Simulation summary

With r2SCAN meta-GGA, we obtain for Mn2CoIn [F-43m] (remark: not the ground state) a density of states within about 0.2 eV of the Fermi level of 0.792 states/eV per atom, a mean Fermi velocity of 3.140 10⁵ m/s, a spin polarisation near the Fermi level of -50.63 % and a largest spin moment on one atom of 3.809 μB.
With SCAN+rVV10, we obtain for RhPt₃ [#123] a density of states within about 0.2 eV of the Fermi level of 1.676 states/eV per atom.
Calculations on Ni2AuIn2 [P3m1] with DFT-LDA yield a density of states within about 0.2 eV of the Fermi level of 0.521 states/eV per atom.
With DFT (PBEsol), we obtain for La₄Mg₃Ga [#166] (at 1 GPa) a density of states within about 0.2 eV of the Fermi level of 0.967 states/eV per atom.
With HSE06 hybrid DFT, we obtain for MgIrCuGa [#216] a density of states within about 0.2 eV of the Fermi level of 0.302 states/eV per atom, a mean Fermi velocity of 9.770 10⁵ m/s, a shear modulus (Hill average) of 36.45 GPa, a Young's modulus (Hill average) of 100.8 GPa, an elastic constant C11 of 154.9 GPa and an elastic constant C12 of 137.9 GPa.
Calculations on BaRh₃B₂ [#191] with HSE06 hybrid DFT yield a density of states within about 0.2 eV of the Fermi level of 0.235 states/eV per atom, a shear modulus (Hill average) of 106.4 GPa, a Young's modulus (Hill average) of 269.7 GPa, an elastic constant C11 of 343.0 GPa, an elastic constant C12 of 131.1 GPa and an elastic constant C13 of 91.18 GPa.
With MS-PBEl, we obtain for TiTaAl₆ [#123] a density of states within about 0.2 eV of the Fermi level of 0.274 states/eV per atom.
Calculations on Y₄PNS₂ [#10] with HISS yield a density of states within about 0.2 eV of the Fermi level of 0.241 states/eV per atom.